bismuth scandate (R3m) by PBEsol -> effective mass of electrons 0.49 m₀
AuPt (Cmmm), 3/3 superlattice by SCAN -> DOS within ~0.4 eV of EF 0.681 states/eV per atom
InAlGa2O6 (Pm), 2/2 superlattice by PBEsol -> formation enthalpy -2.10 eV atom⁻¹
SnZrSe4 (Cmmm) by PBEsol -> density 5.504 g cm⁻³, ⟨dNN⟩ 2.641 Å, unit cell dimension a 8.928 Å, b-axis length 9.082 Å, unit cell dimension c 3.913 Å, mean interatomic distance between selenium and its 3 nearest neighbouring atoms 2.670 Å